Q: What does r2SCAN+rVV10 give for PbYBiSe4 (P2/m)?
A: The magnetic moment per atom is 0.0 μB/atom.

Task: estimate the r2SCAN meta-GGA result for monoclinic WSb2O7 (Pc).
Answer: magnetic moment per atom 0.0 μB/atom

Task: estimate the DFT (PBE) result for orthorhombic AlYSi (Cmcm).
Answer: magnetic moment per atom 0.0 μB/atom

Q: What does r2SCAN meta-GGA give for monoclinic WHfBi2O8 (C2)?
A: The magnetic moment per atom is 0.0 μB/atom.

Q: What does r2SCAN meta-GGA give for rhombohedral Ga4Pt4Mg (R-3m)?
A: The magnetic moment per atom is 0.0 μB/atom.

Q: What does r2SCAN meta-GGA give for monoclinic AlBe3LiS5 (P21)?
A: The magnetic moment per atom is 0.0 μB/atom.

Q: What does r2SCAN meta-GGA give for tetragonal InTlPd4Na2 (P4/mmm)?
A: The magnetic moment per atom is 0.0 μB/atom.

Q: What does DFT (PBEsol) give for tetragonal NiYSi (I41md)?
A: The magnetic moment per atom is 0.0 μB/atom.

Task: estimate the r2SCAN meta-GGA result for YSn2 (Cmcm).
Answer: magnetic moment per atom 0.0 μB/atom

Task: estimate the r2SCAN+U+rVV10 result for rhombohedral CrRbO2 (R-3m) (remark: the magnetic order is undecided).
Answer: magnetic moment per atom 0.8 μB/atom

Q: What does r2SCAN meta-GGA give for hexagonal NbTaC2 (P63/mmc)?
A: The magnetic moment per atom is 0.0 μB/atom.

Q: What does r2SCAN meta-GGA give for tetragonal NaLiN6 (P-4)?
A: The magnetic moment per atom is 0.0 μB/atom.

Task: estimate the r2SCAN meta-GGA result for cubic Pd6Ca4Ge7 (Im-3m).
Answer: magnetic moment per atom 0.0 μB/atom

Q: What does r2SCAN meta-GGA give for CdZnSi2O6 (P21/c)?
A: The magnetic moment per atom is 0.0 μB/atom.

Q: What does r2SCAN meta-GGA give for rhombohedral Rb2WO6Te (R3m)?
A: The magnetic moment per atom is 0.0 μB/atom.

Task: estimate the r2SCAN meta-GGA result for tetragonal Na4GeO4 (I-4).
Answer: magnetic moment per atom 0.0 μB/atom

Q: What does r2SCAN meta-GGA give for orthorhombic AgMg2Sr (Cmcm)?
A: The magnetic moment per atom is 0.0 μB/atom.

Q: What does r2SCAN+D4 give for Bi2B3N3Te4 (P321)?
A: The magnetic moment per atom is 0.0 μB/atom.

Task: estimate the r2SCAN meta-GGA result for KPtCd4As2 (R-3m).
Answer: magnetic moment per atom 0.0 μB/atom

Q: What does r2SCAN meta-GGA give for tetragonal YCa5Li15F28 (P4mm)?
A: The magnetic moment per atom is 0.0 μB/atom.

Q: What does r2SCAN meta-GGA give for tetragonal TcHf6H (I-4m2)?
A: The magnetic moment per atom is 0.0 μB/atom.

Q: What does r2SCAN+rVV10 give for monoclinic NbSr2O3N (Cc)?
A: The magnetic moment per atom is 0.0 μB/atom.

Task: estimate the r2SCAN meta-GGA result for CsMg2Bi2 (I4/mmm).
Answer: magnetic moment per atom 0.0 μB/atom

Task: estimate the r2SCAN meta-GGA result for tetragonal BiPbAu (I4mm).
Answer: magnetic moment per atom 0.0 μB/atom